formula  system  theory  remark  dissociation energy at 0 K [eV]
reaction GeCl3Br⁺(g) → GeCl2Br⁺(g) + Cl(g)  -  ωB97M-V//ωB97X-D3(BJ)  not checked against measurements  1.26
gas-phase dissociation SiF2(OtBu)⁻ → SiF2⁻ + OtBu  -  ωB97M-V//ωB97X-D3(BJ)  not checked against measurements  4.64
gas-phase dissociation BH2Ph⁺ → BHPh + H⁺  -  ωB97M-V//ωB97X-D3(BJ)  not checked against measurements  8.90
the gas-phase dissociation BMe2(NH3)⁺ → BMe(NH3) + CH3⁺  -  ωB97M-V//ωB97X-D3(BJ)  not checked against measurements  8.89
loss of neutral H2O from WCl5(OH2)⁻ to form WCl5⁻ in the gas phase  -  ωB97M-V//ωB97X-D3(BJ)  not checked against measurements  0.60
gas-phase dissociation GeH(NMe2)⁺ → Ge(NMe2) + H⁺  -  ωB97M-V//ωB97X-D3(BJ)  not checked against measurements  8.06
gas-phase dissociation LaMe2(OH)⁺ → LaMe(OH) + CH3⁺  -  ωB97M-V//ωB97X-D3(BJ)  not checked against measurements  5.29
the gas-phase dissociation GeH3Et⁺ → GeH2Et⁺ + H  -  ωB97M-V//ωB97X-D3(BJ)  not checked against measurements  1.31
the gas-phase dissociation Ir(MeCp)(CO)2⁻ → Ir(CO)2 + MeCp⁻  -  ωB97M-V//ωB97X-D3(BJ)  not checked against measurements  2.46
dissociation of WO⁻ into W and O⁻ in the gas phase  -  ωB97M-V//ωB97X-D3(BJ)  not checked against measurements; includes a large, rough spin-orbit shift; a ground state's spin is unsure  6.83
gas-phase dissociation SiEtF3⁻ → SiEtF2⁻ + F  -  ωB97M-V//ωB97X-D3(BJ)  not checked against measurements; the ion is at best metastable; a dipole-bound anion wouldn't show in this basis  4.40
the gas-phase dissociation YH(OMe)2⁻ → Y(OMe)2⁻ + H  -  ωB97M-V//ωB97X-D3(BJ)  not checked against measurements  2.64
gas-phase reaction Mg(OH)2⁻ → Mg(OH) + OH⁻  -  ωB97M-V//ωB97X-D3(BJ)  not checked against measurements  3.20
gas-phase dissociation Cu(NH2)(acac)⁺ → Cu(NH2)⁺ + acac  acac: acetylacetonato  ωB97M-V//ωB97X-D3(BJ)  not checked against measurements; a ground state's spin is unsure; spin-contaminated  3.09
gas-phase dissociation Nb(O)Me2⁺ → NbMe2⁺ + O  -  ωB97M-V//ωB97X-D3(BJ)  not checked against measurements  6.93
gas-phase dissociation Pd(allyl)H⁻ → PdH⁻ + allyl  -  ωB97M-V//ωB97X-D3(BJ)  not checked against measurements  1.87
gas-phase dissociation GeHEt3⁺ → GeHEt2⁺ + C2H5  -  ωB97M-V//ωB97X-D3(BJ)  not checked against measurements  1.13
fragmentation pathway [NF2Cl]⁺ → NF2 + [Cl]⁺ (gas phase)  -  ωB97M-V//ωB97X-D3(BJ)  not checked against measurements  3.32
F⁻ formation from gas-phase VF5⁻ by neutral loss of VF4  -  ωB97M-V//ωB97X-D3(BJ)  not checked against measurements; a structure keeps a stray imaginary mode  3.55
the gas-phase dissociation Ta(O)H(OiPr)2⁻ → TaO(OiPr)2⁻ + H  -  ωB97M-V//ωB97X-D3(BJ)  not checked against measurements; the ion is at best metastable; a dipole-bound anion wouldn't show in this basis  2.46
gas-phase dissociation Ni(CO)3(py)⁺ → Ni(CO)3 + pyridine⁺  py: pyridine  ωB97M-V//ωB97X-D3(BJ)  not checked against measurements; the double hybrid and the other functionals disagree  3.36
gas-phase dissociation Ti(iPr)Cl3⁺ → TiCl3 + iPr⁺  -  ωB97M-V//ωB97X-D3(BJ)  not checked against measurements  0.25
I atom loss from gas-phase GaOI⁻ to give GaO⁻  -  ωB97M-V//ωB97X-D3(BJ)  not checked against measurements  1.81
gas-phase dissociation Ru(allyl)I(CO)2⁺ → Ru(allyl)I(CO)⁺ + CO  -  ωB97M-V//ωB97X-D3(BJ)  not checked against measurements  1.39
gas-phase dissociation BMeBr2⁻ → BBr2 + CH3⁻  -  ωB97M-V//ωB97X-D3(BJ)  not checked against measurements  4.79
H⁻ formation from gas-phase SiH2F2⁻ by neutral loss of SiHF2  -  ωB97M-V//ωB97X-D3(BJ)  not checked against measurements; the ion is at best metastable  2.50
the gas-phase dissociation H3PO4⁻ → PO(OH)2⁻ + OH  parent molecule: phosphoric acid  ωB97M-V//ωB97X-D3(BJ)  not checked against measurements; the ion is at best metastable  2.57
Cl⁻ formation from gas-phase MgCl(SH)⁻ by neutral loss of Mg(SH)  -  ωB97M-V//ωB97X-D3(BJ)  not checked against measurements  2.12
gas-phase dissociation MoO(acac)⁺ → Mo(acac)⁺ + O  acac: acetylacetonato  ωB97M-V//ωB97X-D3(BJ)  not checked against measurements  5.98
gas-phase dissociation ZnCl(OPh)⁺ → ZnCl⁺ + OPh  -  ωB97M-V//ωB97X-D3(BJ)  not checked against measurements  3.78
the gas-phase dissociation AsH2(SH)⁺ → AsH(SH)⁺ + H  -  ωB97M-V//ωB97X-D3(BJ)  not checked against measurements  1.75
the gas-phase dissociation CFI⁻ → CF⁻ + I  -  ωB97M-V//ωB97X-D3(BJ)  not checked against measurements  2.98